Calculated properties

DD-r2SCAN run on 4H-silicon carbide (P6_3mc, no. 186), Al substituting for Si next to Cl substituting for C, in its lowest form at each charge (remark: not checked against measurements) finished: P_min (q = +2, E_F at VBM), lowest principal value of the elastic dipole tensor P_ij (P > 0 for expansion) = 7.2 eV, middle principal elastic dipole moment at charge +2, Fermi level at VBM (sign convention: positive expands the crystal) = 23.7 eV, largest elastic dipole eigenvalue at charge +2, Fermi energy at the valence-band maximum (positive if the lattice expands) = 23.7 eV
r2SCAN meta-GGA run on monoclinic hafnia, N substituting for O next to S substituting for O, in its lowest form at each charge (remark: not checked against measurements) finished: P_min (q = -1, E_F at VBM), lowest principal value of the elastic dipole tensor P_ij (P > 0 for expansion) = 0.0 eV, middle principal elastic dipole moment at charge -1, Fermi level at VBM (sign convention: positive expands the crystal) = 11.9 eV, largest elastic dipole eigenvalue at charge -1, Fermi energy at the valence-band maximum (positive if the lattice expands) = 24.3 eV
HSE06 hybrid DFT run on cubic boron arsenide, Si substituting for B next to a B vacancy, in its lowest form at each charge (remark: the spin is unsure; not checked against measurements) finished: lowest principal value of the force dipole tensor at defect charge q = 0 (positive when it dilates the crystal) = 6.7 eV, second-largest principal component of the elastic dipole tensor for charge state 0 (positive if the defect expands the lattice) = 7.5 eV, maximum eigenvalue of the elastic dipole tensor P_ij for q = 0 (positive = expansive) = 16.2 eV
DD-r2SCAN run on cubic gallium(III) arsenide, Si substituting for Ga next to an As vacancy, in its lowest form at each charge finished: lowest principal value of the force dipole tensor at defect charge q = 0 (positive when it dilates the crystal) = -17.7 eV, second-largest principal component of the elastic dipole tensor for charge state 0 (positive if the defect expands the lattice) = -6.6 eV, maximum eigenvalue of the elastic dipole tensor P_ij for q = 0 (positive = expansive) = 1.0 eV
HSE06 hybrid DFT run on diamond cubic Si (Fd-3m), Pt on Si's site next to interstitial Na, in its lowest form at each charge (remark: the spin is unsure) finished: P_min (q = -1, E_F at VBM), lowest principal value of the elastic dipole tensor P_ij (P > 0 for expansion) = -2.0 eV, middle principal elastic dipole moment at charge -1, Fermi level at VBM (sign convention: positive expands the crystal) = 11.6 eV, largest elastic dipole eigenvalue at charge -1, Fermi energy at the valence-band maximum (positive if the lattice expands) = 12.8 eV
HSE06 hybrid DFT run on diamond (carbon), In–vacancy pair, in the lowest form on its migration path (remark: depends on the cell's size; the same calculation in r2SCAN missed its lab check) finished: P_min (q = -2, E_F at VBM), lowest principal value of the elastic dipole tensor P_ij (P > 0 for expansion) = 6.1 eV, middle principal elastic dipole moment at charge -2, Fermi level at VBM (sign convention: positive expands the crystal) = 42.0 eV, largest elastic dipole eigenvalue at charge -2, Fermi energy at the valence-band maximum (positive if the lattice expands) = 49.1 eV
GGA-PBEsol run on rhombohedral LaAlO3 (R-3c), interstitial P, in the lowest form on its migration path (remark: rough, as the host's stress is far from linear; depends on the cell's size; a rival form or path lies close; not checked against measurements) finished: P_min (q = -1, E_F at VBM), lowest principal value of the elastic dipole tensor P_ij (P > 0 for expansion) = 25.4 eV, middle principal elastic dipole moment at charge -1, Fermi level at VBM (sign convention: positive expands the crystal) = 32.9 eV, largest elastic dipole eigenvalue at charge -1, Fermi energy at the valence-band maximum (positive if the lattice expands) = 48.1 eV
HSE06 hybrid DFT run on MgO (Fm-3m), Sc on Mg's site next to a vacancy of O, in its lowest form at each charge (remark: the supercell may bias an open shell's anisotropy; not checked against measurements) finished: lowest principal value of the force dipole tensor at defect charge q = 0 (positive when it dilates the crystal) = 6.5 eV, second-largest principal component of the elastic dipole tensor for charge state 0 (positive if the defect expands the lattice) = 7.0 eV, maximum eigenvalue of the elastic dipole tensor P_ij for q = 0 (positive = expansive) = 10.5 eV